DFT results

## yttrium scandium oxide (YSc3O) in #14
r²SCAN results
maximum integrated spin magnetization within an atomic sphere: 0.19 μB
E(best non-AM order) − E(best AM order): -8.6 meV per magnetic atom